Computed values

- Ti7Co16PbGe8 (Fm-3m): DFT (r2SCAN) B0 187 GPa
- (20-21) hexagonal Mn₃Ge surface (P6₃/mmc, No. 194): DFT (r2SCAN) surface energy per unit area 1.32 J/m^2